HSE06-D3(BJ)//r²SCAN+rVV10 run on H-terminated Si0.5Ge0.5(100)-(2×1) with one H per dimer atom, reaction Si-H* + TiCl4 → Si-TiCl3* + HCl (ligand exchange on a hydrogen-ended surface), A = 1.22 nm² per surface cell (remark: not checked against measurements; one random arrangement of the alloy) finished: energy barrier measured from the adsorbed state = 1.44 eV, E_TS − E(separated reactants) = 0.84 eV, ΔE‡_rev (adsorbed products) = 0.31 eV, energetic span of the reaction path, desorption included (largest rise from any state to a later one) = 1.44 eV
r²SCAN+rVV10 run on Si(111), with one H on each top Si atom, etch step (*Si)GeH2F → *SiF + GeH2(g) (GeH2 leaving), 1.15 nm² cell (remark: this method missed its lab check on barriers; the products lie above the transition state; the saddle covers only part of the step) finished: kinetic barrier = 1.46 eV, overall reaction barrier, taken as the greatest climb from any state to a later one on the energy profile including desorption = 1.66 eV
r²SCAN on r²SCAN+rVV10 geometries run on amorphous ZrO2, reaction Zr-O + NH3 → Zr-NH2 + H-O of one molecule with one Zr-O bond, at one 2.03 Å bond picked for a low transition state, with the attacked Zr bonded to 7 O, and the leaving O to 3 Zr at angles of 106° and 110° to the bond (remark: barely checked against measurements; a learned potential made the glass; other bonds change too; probably about 0.2 eV too low, to judge by coupled cluster on molecules; the search is unsure in glasses with a metal; includes the molecule's move from another atom, where it may react more easily; the attacked bond doesn't fully break) finished: reaction barrier measured from the molecule's most stable state beside the bond = 0.58 eV
HSE06-D3(BJ)//r²SCAN+rVV10 run on fluorinated m-HfO2(-111), F areal density 18.3 × 10¹⁴ cm⁻², ligand transfer F* + HCOOH → HCOO* + HF, which hands HCOO to a top Hf atom (originally bonded to 5 F and 3 O), surface area of 1.31 nm² per cell (remark: r2SCAN+rVV10 missed its lab check on barriers; the saddle may be that of another motion; the starting site has a lower form; the surface is metastable, as it has a lower form) finished: energy barrier from the adsorbed state = 1.44 eV, E_TS − E_separated reactants = 0.19 eV, barrier for the reverse step, starting from the adsorbed products = 0.07 eV
r²SCAN+rVV10 run on Cu2O(100) with 5.6×10¹⁴ cm⁻² bridging OH (copper native oxide model), reaction Ru(chd)(CO)3 → C9H7O3Ru* + H* (by C-H scission; Ru(chd)(CO)3 = tricarbonyl(1,3-cyclohexadiene)ruthenium), A = 1.43 nm² per cell (remark: this method missed its lab check on barriers; a lower path may exist) finished: reaction barrier from the adsorbed state = 1.87 eV, energy of the transition state with respect to the separated reactants = 1.08 eV
ωB97M-V//r²SCAN+rVV10 run on amorphous Si2N2O with surface coverages of 1.7 nm⁻² for NH2, 3.4 nm⁻² for OH and 3.4 nm⁻² for NH, reaction N-H* + PH2(tBu) → N-PH2* + isobutane (PH2(tBu) = (tert-butyl)phosphine), A = 1.18 nm² per cell (remark: r2SCAN+rVV10 missed its lab check on barriers; its edge-sharing tetrahedra may be unusually reactive; one patch of a glass that a learned potential made; the slab has a lower form) finished: reaction barrier from the adsorbed state = 3.34 eV, energy of the transition state with respect to the separated reactants = 2.77 eV
ωB97M-V//r²SCAN+rVV10 run on GaAs(100)-(2×2), ending in As dimers with one H each, etch step *AsH + HCl(g) → Cl (on 2 Ga) + *AsH-H (HCl splitting its H-Cl bond), surface area of 1.28 nm² per cell (remark: not checked against measurements) finished: energy barrier from the adsorbed state = 1.11 eV, E_TS − E_separated reactants = 0.78 eV, E_a,rev = 1.50 eV, effective barrier, defined as the largest rise from any state to a later state = 1.11 eV
PBE0-D3(BJ) on r²SCAN+rVV10 geometries run on hydrogenated amorphous silicon, with 10% H (modelled as H12Si108), reaction Si-Si + H2 → Si-H + H-Si of one molecule with one Si-Si bond, at one 2.37 Å bond picked for a low transition state, with the attacked Si bonded to 4 Si, and the leaving Si to 4 Si at angles of 84°, 121° and 131° to the bond (remark: barely checked against measurements; a learned potential made the glass; other bonds change too; probably about 0.2 eV too low, to judge by coupled cluster on molecules; the highest of 2 saddles; a higher saddle may lie on the way) finished: reaction barrier measured from the molecule's most stable state beside the bond = 0.99 eV
RPBE//r²SCAN+rVV10 run on amorphous SiO2 surface bearing 4.1 OH groups per nm², reaction O-H* + O-Hf(NEtMe)3* → (O)2Hf(NEtMe)2* + HNEtMe (later ligand exchange; following O-H* + Hf(NEtMe)4 → O-Hf(NEtMe)3* + HNEtMe; the grafted Hf is bonded to one O of the surface), A = 1.45 nm² per surface cell (remark: r2SCAN+rVV10 missed its lab check on barriers; may be largely strain; one patch of a glass that a learned potential made) finished: forward reaction barrier, E_a,fwd = 0.16 eV, ΔE‡_rev (adsorbed products) = 0.64 eV, energetic span of the reaction path, desorption included (largest rise from any state to a later one) = 0.16 eV
r²SCAN+rVV10 run on biaxially strained (+3.0%) clean Si(001)-(2×1), reaction Sn (second layer) + Si (top layer) → Sn (top layer) + Si (second layer) (direct exchange between the top two layers; the two bonded atoms swap places directly, with no adatom or vacancy to help), A = 2.51 nm² per surface cell (remark: not checked against measurements) finished: forward reaction barrier, E_a,fwd = 1.42 eV, reverse reaction barrier = 1.89 eV
r²SCAN+rVV10 run on amorphous Si3N4 film surface with NH2 and NH site densities of 4.3 and 4.3 nm⁻², respectively, reaction C2F3O2* + H2 → CF3COOH + H* at a full inhibitor layer of CF3COOH (bound by CF3COOH + NH2* → C2O2F3* + NH3; 3.4 per nm²), A = 1.16 nm² per cell (remark: this method missed its lab check on layers' densities and losses; its edge-sharing tetrahedra may be unusually reactive; one patch of a glass that a learned potential made; the slab has a lower form) finished: reaction barrier from the adsorbed state = 1.99 eV, energy of the transition state with respect to the separated reactants = 1.89 eV, final-state energy with products adsorbed, relative to reactants at infinite separation = 0.29 eV, ΔE, separated reactants → separated products = 1.17 eV, by-product desorption energy = 0.88 eV
r²SCAN+rVV10 run on amorphous MoO3, OH coverage 4.1 nm⁻² (native MoOx model), reaction O-H* + MoCl5 → O-MoCl4* + HCl (with that O pulled off the surface), A = 1.46 nm² per cell (remark: this method missed its lab check on barriers; from a constrained structure, not a true saddle; one patch of a glass that a learned potential made) finished: reaction barrier from the adsorbed state = 0.84 eV, energy of the transition state with respect to the separated reactants = -0.29 eV
r²SCAN+rVV10 run on otherwise hydrogen-terminated Ge(001) 2x1 surface, reaction Cl* + H* → HCl(g) (recombinative desorption) with one atom from each of two neighbouring top atoms that aren't dimerised (GeH-Cl and GeH-H), A = 2.56 nm² per surface cell (remark: this method missed its lab check on barriers; a lower path may exist) finished: forward reaction barrier, E_a,fwd = 1.94 eV, ΔE‡_rev (adsorbed products) = 1.53 eV
rev-vdW-DF2//r²SCAN+rVV10 run on bare Rh(111) surface, reaction Hf(NMe2)4 → Hf(NMe2)3* + NMe2* (dissociative adsorption), A = 0.99 nm² per surface cell (remark: r2SCAN+rVV10 missed its lab check on barriers; a higher saddle may lie on the way; crowded by its periodic images; its electronic state is in doubt; r2SCAN+rVV10's magnetism here may be an artefact) finished: energy barrier measured from the adsorbed state = 0.78 eV, E_TS − E(separated reactants) = -2.50 eV, reverse reaction barrier = 0.10 eV, energetic span of the reaction path (largest rise from any state to a later one) = 0.78 eV
RPBE//r²SCAN+rVV10 run on bare Ru(0001) surface, reaction CH3O3S* → CH3* + O3S* at a full inhibitor layer of methanesulfonic acid (bound by MeSO3H → CH3SO3* + ½ H2; 5.7 per nm²), A = 1.57 nm² per cell (remark: r2SCAN+rVV10 missed its lab check on layers' densities and losses) finished: activation energy (E_act) = 1.34 eV
r²SCAN+rVV10 run on bare W(110) surface, reaction nPrCOOH → C4H7O2* + H* (by C-H scission; nPrCOOH = butanoic acid), A = 1.13 nm² per cell (remark: this method missed its lab check on barriers; the adsorbed molecule has a nearly broken bond) finished: reaction barrier from the adsorbed state = 0.59 eV
rev-vdW-DF2//r²SCAN+rVV10 run on bare TiN(100) slab, reaction InCp → In* + C5H5* (InCp = (cyclopentadienyl)indium), A = 1.16 nm² per cell (remark: r2SCAN+rVV10 missed its lab check on barriers; a lower path may exist; its electronic state is in doubt) finished: reaction barrier from the adsorbed state = 0.44 eV
HSE06-D3(BJ)//r²SCAN+rVV10 run on clean AlN(11-20), reaction Ga (adatom) + Al (top layer) → Ga (top layer) + Al (adatom) (an adatom's exchange into the top layer), 1.07 nm² cell (remark: not checked against measurements) finished: forward reaction barrier, E_a,fwd = 2.88 eV, reverse reaction barrier = 1.10 eV
rev-vdW-DF2//r²SCAN+rVV10 run on a-Al2O3 with an OH site density of 7.2 sites/nm², reaction O-H* + BCl3 → O-BCl2* + HCl, A = 1.11 nm² per cell (remark: r2SCAN+rVV10 missed its lab check on barriers; a lower path may exist; includes a surface proton's move; one patch of a glass that a learned potential made; other bonds change too; the saddle may be that of another motion; the slab has a lower form) finished: reaction barrier from the adsorbed state = 0.71 eV
ωB97M-V//r²SCAN+rVV10 run on GaN(10-10), with one NH2 on each top Ga and one H on each top N, reaction NH2* + H2S → SH* + NH3 (surface group's replacement), 0.99 nm² cell (remark: not checked against measurements; a higher saddle may lie on the way; the saddle covers only a later part of the step) finished: activation energy from the start of the reaction path = 0.98 eV, E_TS − E(separated reactants) = 0.41 eV, ΔE‡_rev (adsorbed products) = 1.26 eV
HSE06-D3(BJ)//r²SCAN+rVV10 run on β-ZrF4(100), ligand transfer F* + AlCl2(CH3) → Cl* + AlFCl(CH3), which hands Cl to a top Zr atom (originally bonded to 6 F), 1.54 nm² cell (remark: r2SCAN+rVV10 missed its lab check on barriers; a higher saddle may lie on the way) finished: energy barrier from the adsorbed state = 0.02 eV, E_TS − E_separated reactants = -1.63 eV, barrier for the reverse step, starting from the adsorbed products = 0.17 eV, effective barrier including desorption, defined as the largest rise from any state to a later state = 1.81 eV
HSE06-D3(BJ)//r²SCAN+rVV10 run on InF3(01-12), ligand transfer F* + SiHCl(CH3)2 → Cl* + SiHF(CH3)2, which hands Cl to a top In atom (originally bonded to 6 F), surface area of 1.17 nm² per cell (remark: r2SCAN+rVV10 missed its lab check on barriers) finished: energy barrier from the adsorbed state = 0.23 eV, E_TS − E_separated reactants = -0.28 eV, barrier for the reverse step, starting from the adsorbed products = 0.94 eV, effective barrier including desorption, defined as the largest rise from any state to a later state = 0.48 eV
RPBE//r²SCAN+rVV10 run on H-covered 4H-SiC(0001), reaction NH2(g) + H* → NH3(g) (abstraction by a radical) at a surface Si atom, 0.98 nm² cell (remark: r2SCAN+rVV10 missed its lab check on barriers) finished: reaction barrier with respect to the adsorbed initial state = 0.02 eV, barrier height measured from the separated reactants = 0.05 eV, ΔE‡_rev (adsorbed products → TS) = 1.05 eV, overall barrier for reaction and desorption, taken as the largest uphill energy difference from any earlier to any later state = 0.05 eV
rev-vdW-DF2//r²SCAN+rVV10 run on bare Mo(110) surface, reaction C4H7O* → C3H7* + CO* at a full inhibitor layer of butanoic acid (bound by nPrCOOH → C4H7O* + O* + ½ H2; 3.9 per nm²), A = 1.54 nm² per cell (remark: r2SCAN+rVV10 missed its lab check on layers' densities and losses) finished: activation energy (E_act) = 1.41 eV